Calculated properties

formula  space group  system  functional  remark  result  experimental value
elpasolite K2NaVF6  -  -  r2SCAN meta-GGA  -  ρ_calc 3.10 g/cm³; E_compound − E_competing phases -39 meV/atom; crystal binding energy relative to isolated atoms 4.49 eV per atom  -
Tl3CrWCl9  #160  -  r2SCAN meta-GGA  -  heat of formation -1.23 eV per atom  -
Fe(CN)2  #162  -  r2SCAN+rVV10  -  ρ_calc 2.84 g/cm³; E_compound − E_competing phases 295 meV/atom; crystal binding energy relative to isolated atoms 5.77 eV per atom  Fe(CN)2 (amorphous): density = 1.6 g/cm³
fluorite-type barium fluoride  -  -  r2SCAN meta-GGA  -  ρ_calc 4.90 g/cm³; E_compound − E_competing phases -847 meV/atom; crystal binding energy relative to isolated atoms 5.43 eV per atom  density = 4.887 g/cm³, cohesive energy = 5.297 eV per atom
K2MnVCl6  #14  -  DFT (PBE)  -  maximum magnetic moment on an individual atom 4.32 μB; Js 0.10 T; energy of the lowest non-ferromagnetic order relative to the ferromagnetic state -22 meV per magnetic atom  -
Y12Co5Cu2  #44  -  r2SCAN meta-GGA  -  maximum magnetic moment on an individual atom 1.20 μB; Js 0.07 T; absolute spin polarisation at the Fermi level 2 %; energy of the lowest non-ferromagnetic order relative to the ferromagnetic state 3 meV per magnetic atom  -
NaAlSiO4  #147  -  r2SCAN+U  -  ρ_calc 2.80 g/cm³; E_compound − E_competing phases 32 meV/atom  NaAlSiO4 (nepheline, P63): density = 2.6 g/cm³ (specific gravity of mineral)
ScCr2VS6  R-3  -  r2SCAN+rVV10  -  maximum magnetic moment on an individual atom 2.76 μB; Js 0.51 T; energy of the lowest non-ferromagnetic order relative to the ferromagnetic state 8 meV per magnetic atom  -
Tb2PdTl  #225  -  DFT (PBE)  4f moments left out  magnetization M 0.00 μB/atom  -
Mn2B6O11  #100  -  r2SCAN+U  -  ρ_calc 3.72 g/cm³; E_compound − E_competing phases 132 meV/atom  -
Pb5(AsO4)3Cl  #176  gap: HSE06  the Bethe-Salpeter equation (on r2SCAN's bands, from HSE06's gap)  -  E_opt (lowest bright exciton, band gap from HSE06) 4.22 eV  -
NaCa9  P4/mmm  -  r2SCAN meta-GGA  -  magnetization M 0.00 μB/atom  -
Lu2OCl  #164  -  r2SCAN+rVV10  -  heat of formation -2.35 eV per atom  -
CaSi6  Cmcm  -  r2SCAN meta-GGA  -  ρ_calc 2.65 g/cm³; E_compound − E_competing phases 145 meV/atom; crystal binding energy relative to isolated atoms 4.34 eV per atom; total density of states (TDOS) at EF 0.27 per eV per atom  -
CeCoGa  C2/m  -  r2SCAN meta-GGA  -  ρ_calc 8.20 g/cm³; crystal binding energy relative to isolated atoms 4.37 eV per atom; total density of states (TDOS) at EF 0.64 per eV per atom  -
GaSe (gallium selenide)  #12  -  HSE06+D3  -  calculated Eg^dir 2.31 eV; ρ_calc 4.90 g/cm³  GaSe (phase not stated): density = 5.03 g/cm³ (298 K); GaSe (ε, P-6m2): smallest direct gap = 2.13 eV (single crystal, 4.2 K, magneto-optical absorption)
La3Mg4Ag2  #189  -  DFT (PBE)  -  atomic volume 27.4 Å³/atom  -
RbCuThTe3  Cmcm  -  r2SCAN+rVV10  -  magnetization M 0.00 μB/atom  -
Li4Pt2PbSi  I-42d  no spin  r2SCAN meta-GGA  -  atomic volume 14.7 Å³/atom  -
KTl2ScF6  #148  -  HSE06 hybrid DFT  -  calculated band gap 5.86 eV  -
SnI3  #148  -  r2SCAN+rVV10  -  atomic volume 39.8 Å³/atom  -
CdP2O6 (cadmium metaphosphate)  #121  -  DFT (PBE)  -  ρ_calc 2.26 g/cm³; E_compound − E_competing phases 22 meV/atom; crystal binding energy relative to isolated atoms 4.88 eV per atom  CdP2O6 (orthorhombic, P212121): density = 3.88 g/cm³ (X-ray diffraction)
BC  #12  -  HSE06 hybrid DFT  -  magnetization M 0.00 μB/atom  -
NaClO4 (sodium perchlorate)  #215  -  PBE0  -  magnetization M 0.00 μB/atom  -
GdScS3  #62  -  r2SCAN+rVV10  -  ρ_calc 4.65 g/cm³; E_compound − E_competing phases -1 meV/atom; crystal binding energy relative to isolated atoms 5.86 eV per atom  -
LiCrSe2  #58  -  a test of r2SCAN's magnetic order (no splitting calculated)  -  mean altermagnetic spin-splitting energy calculated with the HSE06 hybrid functional 0.000 eV  -
NiCoF6  R-3  -  r2SCAN+U  -  calculated Eg^dir 1.81 eV  -
Pd2In3  #164  -  r2SCAN meta-GGA  -  ρ_calc 9.27 g/cm³; E_compound − E_competing phases -38 meV/atom; crystal binding energy relative to isolated atoms 3.63 eV per atom; total density of states (TDOS) at EF 0.27 per eV per atom  -
Mg2Zr2Nb  #139  -  r2SCAN meta-GGA  -  heat of formation 0.05 eV per atom  -
Ti5Sn2Si  #140  -  r2SCAN meta-GGA  -  maximum magnetic moment on an individual atom 0.32 μB; Js 0.00 T; absolute spin polarisation at the Fermi level 0.0 %; energy of the lowest non-ferromagnetic order relative to the ferromagnetic state -4 meV per magnetic atom  -
ThCl2F2  Immm  -  r2SCAN+rVV10  -  heat of formation -3.51 eV per atom  -
Cs2HfF6 (cesium hexafluorohafnate)  #164  -  r2SCAN meta-GGA  -  heat of formation -3.72 eV per atom  -